Calculated properties

According to HSE06, monoclinic SrZn2Cl2F4 (Cm, No. 8) has a theoretical electronic band gap of 6.3 eV.

At the M11 level, MgHg2WN4 (I-42m) shows a theoretical electronic band gap of 6.0 eV.